DFT results

Calculations on orthorhombic AlO₈ScTa₂ [Cmmm] with r²SCAN yield a calculated lowest direct bandgap of 2.790 eV.